Computed values

| Formula | Method | Remark | Result |
|---|---|---|---|
| isolated Ni adatom on Hf(0001) at an A step (square microfacet) | r2SCAN+rVV10 | this method missed its lab check on barriers; the program warned about an electronic state; the slab's magnetism may be an artefact | E<sub>d</sub> on the upper terrace (hop mechanism) 0.261 eV; Ehrlich–Schwoebel barrier for hopping (step-descent saddle energy minus terrace saddle energy) 1.029 eV; Schwoebel barrier for exchange at the step edge (descent saddle less terrace saddle) 0.469 eV |
| single Rh adatom at an A-type step on Rh(111) with 50% Zn in the edge row, at every other site | r2SCAN+rVV10 | this method missed its lab check on barriers; the slab's magnetism may be an artefact; the added element's arrangement is assumed | E<sub>d</sub> on the upper terrace (hop mechanism) 0.207 eV |
| a single Au adatom at a B step (with a triangular microfacet) of Pt(111) | GGA-PBEsol | the same calculation in r2SCAN+rVV10 missed its lab check on barriers | E<sub>d</sub> on the upper terrace (hop mechanism) 0.163 eV; energy barrier for hops parallel to the step, at its lower edge 0.493 eV; energy barrier for an adatom at the upper step edge to hop down to the lower terrace 0.328 eV; Ehrlich–Schwoebel barrier for hopping (step-descent saddle energy minus terrace saddle energy) -0.016 eV |
| single Bi atom adsorbed at the B step edge (triangular microfacet) of Ru(0001) | GGA-PBEsol | the same calculation in r2SCAN+rVV10 missed its lab check on barriers | E<sub>d</sub> on the upper terrace (hop mechanism) 0.174 eV; energy barrier for hops parallel to the step, at its lower edge 0.472 eV; energy barrier for an adatom at the upper step edge to hop down to the lower terrace 0.677 eV; Ehrlich–Schwoebel barrier for hopping (step-descent saddle energy minus terrace saddle energy) 0.595 eV; step-descent barrier by exchange, from the upper step edge 1.135 eV; Schwoebel barrier for exchange at the step edge (descent saddle less terrace saddle) 1.053 eV |
| a single Mg adatom at a close-packed step of V(110) | r2SCAN+rVV10 | this method missed its lab check on barriers; the search for paths was incomplete; a saddle lies slightly off the traced path; the program warned about an electronic state | E<sub>d</sub> on the upper terrace (hop mechanism) 0.103 eV; energy barrier for an adatom at the upper step edge to hop down to the lower terrace 1.013 eV; step-descent barrier by exchange, from the upper step edge 0.887 eV; Schwoebel barrier for exchange at the step edge (descent saddle less terrace saddle) 0.784 eV |
| isolated Ag adatom on Cu(111) at an A step (square microfacet) | RPBE | the same calculation in r2SCAN+rVV10 missed its lab check on barriers | E<sub>d</sub> on the upper terrace (hop mechanism) 0.041 eV; energy barrier for hops parallel to the step, at its lower edge 0.168 eV; energy barrier for an adatom at the upper step edge to hop down to the lower terrace 0.394 eV; Ehrlich–Schwoebel barrier for hopping (step-descent saddle energy minus terrace saddle energy) 0.339 eV; step-descent barrier by exchange, from the upper step edge 0.513 eV; Schwoebel barrier for exchange at the step edge (descent saddle less terrace saddle) 0.459 eV |
| single Ir atom adsorbed at a close-packed step of Au(100) | GGA-PBEsol | the same calculation in r2SCAN+rVV10 missed its lab check on barriers; the adatom is metastable, as it's lower once it enters or rearranges the surface; it may sink or react before it hops; functionals disagree on its spin | E<sub>d</sub> on the upper terrace (hop mechanism) 1.587 eV; energy barrier for hops parallel to the step, at its lower edge 0.877 eV; energy barrier for an adatom at the upper step edge to hop down to the lower terrace 1.955 eV; Ehrlich–Schwoebel barrier for hopping (step-descent saddle energy minus terrace saddle energy) 0.282 eV; step-descent barrier by exchange, from the upper step edge 0.205 eV; Schwoebel barrier for exchange at the step edge (descent saddle less terrace saddle) -1.468 eV |
| single Mn atom adsorbed at the B step edge (triangular microfacet) of Mg(0001) | RPBE | the same calculation in r2SCAN+rVV10 missed its lab check on barriers | E<sub>d</sub> on the upper terrace (hop mechanism) 0.012 eV; energy barrier for hops parallel to the step, at its lower edge 0.177 eV; energy barrier for an adatom at the upper step edge to hop down to the lower terrace 0.156 eV; Ehrlich–Schwoebel barrier for hopping (step-descent saddle energy minus terrace saddle energy) 0.144 eV; step-descent barrier by exchange, from the upper step edge 0.014 eV; Schwoebel barrier for exchange at the step edge (descent saddle less terrace saddle) 0.002 eV |
| isolated Nb adatom on Pd(111) at an A step (square microfacet) | r2SCAN+rVV10 | this method missed its lab check on barriers; the adatom is metastable, as it's lower once it enters or rearranges the surface; the slab's magnetism may be an artefact | E<sub>d</sub> on the upper terrace (hop mechanism) 0.081 eV; energy barrier for hops parallel to the step, at its lower edge 0.795 eV; energy barrier for an adatom at the upper step edge to hop down to the lower terrace 1.548 eV; Ehrlich–Schwoebel barrier for hopping (step-descent saddle energy minus terrace saddle energy) 1.467 eV; step-descent barrier by exchange, from the upper step edge 0.314 eV; Schwoebel barrier for exchange at the step edge (descent saddle less terrace saddle) 0.234 eV |
| a single Bi adatom at a close-packed step of Ag(100) | RPBE | the same calculation in r2SCAN+rVV10 missed its lab check on barriers | E<sub>d</sub> on the upper terrace (hop mechanism) 0.631 eV; energy barrier for hops parallel to the step, at its lower edge 0.283 eV; energy barrier for an adatom at the upper step edge to hop down to the lower terrace 0.961 eV; Ehrlich–Schwoebel barrier for hopping (step-descent saddle energy minus terrace saddle energy) 0.309 eV; step-descent barrier by exchange, from the upper step edge 0.431 eV; Schwoebel barrier for exchange at the step edge (descent saddle less terrace saddle) -0.221 eV |
| isolated Ti adatom on Os(0001) at an A step (square microfacet) | GGA-PBEsol | the same calculation in r2SCAN+rVV10 missed its lab check on barriers | E<sub>d</sub> on the upper terrace (hop mechanism) 0.399 eV; energy barrier for hops parallel to the step, at its lower edge 0.838 eV; energy barrier for an adatom at the upper step edge to hop down to the lower terrace 0.697 eV; Ehrlich–Schwoebel barrier for hopping (step-descent saddle energy minus terrace saddle energy) 0.593 eV; step-descent barrier by exchange, from the upper step edge 1.052 eV; Schwoebel barrier for exchange at the step edge (descent saddle less terrace saddle) 0.948 eV |
| single Co atom adsorbed at the B step edge (triangular microfacet) of Ir(111) | GGA-PBEsol | the same calculation in r2SCAN+rVV10 missed its lab check on barriers | E<sub>d</sub> on the upper terrace (hop mechanism) 0.309 eV; energy barrier for hops parallel to the step, at its lower edge 0.545 eV; energy barrier for an adatom at the upper step edge to hop down to the lower terrace 0.358 eV; Ehrlich–Schwoebel barrier for hopping (step-descent saddle energy minus terrace saddle energy) 0.112 eV; step-descent barrier by exchange, from the upper step edge 0.781 eV; Schwoebel barrier for exchange at the step edge (descent saddle less terrace saddle) 0.536 eV |
| single Zn atom adsorbed at a close-packed step of Ni(100) | r2SCAN+rVV10 | this method missed its lab check on barriers | E<sub>d</sub> on the upper terrace (hop mechanism) 0.499 eV; energy barrier for hops parallel to the step, at its lower edge 0.375 eV; energy barrier for an adatom at the upper step edge to hop down to the lower terrace 0.747 eV; Ehrlich–Schwoebel barrier for hopping (step-descent saddle energy minus terrace saddle energy) 0.405 eV; step-descent barrier by exchange, from the upper step edge 0.971 eV; Schwoebel barrier for exchange at the step edge (descent saddle less terrace saddle) 0.628 eV |
| isolated Au adatom on Re(0001) at an A step (square microfacet) | GGA-PBEsol | the same calculation in r2SCAN+rVV10 missed its lab check on barriers | E<sub>d</sub> on the upper terrace (hop mechanism) 0.206 eV; energy barrier for hops parallel to the step, at its lower edge 0.572 eV; energy barrier for an adatom at the upper step edge to hop down to the lower terrace 0.210 eV; Ehrlich–Schwoebel barrier for hopping (step-descent saddle energy minus terrace saddle energy) -0.076 eV |
| single Ni adatom at a close-packed step of fcc Co(100) | r2SCAN+rVV10 | this method missed its lab check on barriers | E<sub>d</sub> on the upper terrace (hop mechanism) 0.586 eV; energy barrier for hops parallel to the step, at its lower edge 0.349 eV; energy barrier for an adatom at the upper step edge to hop down to the lower terrace 0.768 eV; Ehrlich–Schwoebel barrier for hopping (step-descent saddle energy minus terrace saddle energy) 0.202 eV; step-descent barrier by exchange, from the upper step edge 0.618 eV; Schwoebel barrier for exchange at the step edge (descent saddle less terrace saddle) 0.053 eV |
| single Pt atom adsorbed at a close-packed step of W(110) | GGA-PBEsol | the same calculation in r2SCAN+rVV10 missed its lab check on barriers | E<sub>d</sub> on the upper terrace (hop mechanism) 0.661 eV; energy barrier for hops parallel to the step, at its lower edge 0.480 eV; energy barrier for an adatom at the upper step edge to hop down to the lower terrace 0.678 eV; Ehrlich–Schwoebel barrier for hopping (step-descent saddle energy minus terrace saddle energy) 0.144 eV |